First-principles data

α-cristobalite SiO2(101) with 4.9 single silanols per nm², C atom (in C4H12NSi; bonded to 3 H and C; one of 2 alike) of the adsorbed product of the step O-H* + SiH2(NEt2)2 → O-SiH2(NEt2)* + HNEt2, coverage 0.61 per nm² by PBEsol ΔSCF on r²SCAN+rVV10 geometries (remark: its lab check passed, but had no case like this; the product may have lower forms) → core-level C 1s binding energy (from the vacuum level of the adsorbate-free surface, calibrated to one measured line) 290.36 eV
H/Ru(0001) (1 ML, fcc hollow), C atom (in C4HF6; bonded to F and 2 C) of reacted hexafluorobutadiene (turned into C4HF6 (with H from the slab, on Ru)), θ = 0.99 nm⁻² by PBEsol ΔSCF on r²SCAN+rVV10 geometries (remark: its lab check passed, but had no case like this; other products may be lower) → core-level C 1s binding energy (from the Fermi level, calibrated to one measured line) 286.65 eV
bare Si(100) in the p(2×2) buckled-dimer reconstruction, C atom (bonded to 3 H and C; one of 2 alike) of intact adsorbed AlMe2(OiPr), θ = 0.85 nm⁻² by r²SCAN ΔSCF on r²SCAN+rVV10 geometries (remark: its lab check passed, but had no case like this; at best metastable, as a reacted form is lower) → core-level C 1s binding energy (from the vacuum level of the adsorbate-free surface, calibrated to one measured line) 289.78 eV